Computed values

HISS run on C on Si's site near the interface of SiO2 on the polar faces of 4H-SiC, 0.8 Å into the 4H-SiC from interface 1, the Si face, (0001), of 4H-SiC against SiO2, at a site bonded to 3 C + 1 O (remark: one site in one model; shallow levels aren't counted; includes a wider rearrangement of the stack) finished: most stable defect charge state at the valence-band edge of 4H-SiC = 2 e, equilibrium defect charge with E_F aligned to the bottom of the conduction band of 4H-SiC = -2 e